Simulation summary

InGaZnO4 (amorphous), Ga atom (bonded to 4 O; 3.83 Å from the defect) at an O vacancy holding one H (charge +1; as H on metal; the missing O was bonded to 1 In, 1 Ga and 1 Zn; nearest metals Zn at 2.0 Å, Ga at 2.0 Å, In at 2.5 Å, Ga at 2.7 Å and Ga at 3.1 Å) by r2SCAN (remark: not checked against measurements; a learned potential made the glass; without the cell's charged background, about 0.2 eV higher per unit of positive charge; with the core hole its sign may differ) → Ga 1s BE shift (initial state only) vs. mean Ga BE of the defect-free film -0.05 eV, initial-state Ga 1s core-level shift (CLS) from the same atom's binding energy in the pristine structure -0.11 eV